MoSTe (P6_3mc) was studied in r2SCAN (remark: doubtful: it includes the strain energy of another functional's geometry), where its formation energy equals -0.56 eV/atom.

ordered VNiSn0.25Si0.75 (P-43m) was studied in PBE, where its formation energy equals -0.24 eV/atom.

Within PET-OMAD-S (machine-learned potential), Sn2HfGeN4 (Cm) is found to have a formation energy of -0.43 eV/atom.

Within LAK, ScPbPBr2 (P-6m2) (remark: doubtful: it includes the strain energy of another functional's geometry) is found to have a formation energy of -0.89 eV/atom.